At the PET-OMat-S (machine-learned potential) level, the (110) surface plane of L21 ScNi₂Ga (film 8.4 angstroms in thickness) shows an E_surf of 1.3 J/m².

At the MACE-MPA-0 (machine-learned potential) level, the (112̄0) surface plane of trigonal PtCu₄Ga in P3̄m1 (film 8.3 angstroms in thickness) shows an E_surf of 1.1 J/m².